Simulation summary

niobium trialuminide (NbAl₃) (I4/mmm), (001) face, outer planes as cut: AlNb/Al2/AlNb/Al2 at depths of 0.0/2.2/4.3/6.5 Å, axes: 3.8 × 3.8 × 8.6 Å by RPBE//rev-vdW-DF2 (remark: not checked against measurements) → surface energy (at mid-range chemical potentials) 2.13 J/m²
β-Si3N4(0001) with 6.0 NH2 and 6.0 NH per nm², Ti atom (bonded to 4 Br, and to N of the surface) of intact adsorbed TiBr4, coverage 0.67 per nm² by HSE06 ΔSCF on r²SCAN+rVV10 geometries (remark: its lab check passed, but had no case like this; its calibration, in a metal, may not carry over; less sure, as electrons probably drifted into a level that the hole pulls down; less sure for a transition metal in a compound) → core-level Ti 2p3/2 binding energy (from the vacuum level of the adsorbate-free surface, calibrated to one measured line) 461.40 eV
otherwise H-covered 4H-SiC(0001) with bilayer steps, reaction C2H4(g) → C2H4* (addition to dangling bonds; one C atom bonds to each site) at two neighbouring atoms of a step's edge (bare C and bare C), 2.62 nm² cell by RPBE//r²SCAN+rVV10 (remark: r2SCAN+rVV10 missed its lab check on barriers; a spin crossing wasn't calculated; a structure isn't fully relaxed; its electronic state is in doubt) → activation barrier (from the adsorbed state) 0.56 eV, transition-state energy (relative to the separated reactants) 0.71 eV, reverse barrier 3.00 eV, overall barrier (largest rise from any state to a later one) 0.71 eV
elementary step AlCl₂F* → AlClF* + Cl* at the Al/Co-terminated (110) surface of CoAl by r²SCAN+rVV10//rev-vdW-DF2 (remark: this method puts whole depositions too far uphill; the slab's lower magnetic state isn't used) → reaction energy (each species adsorbed separately) -0.39 eV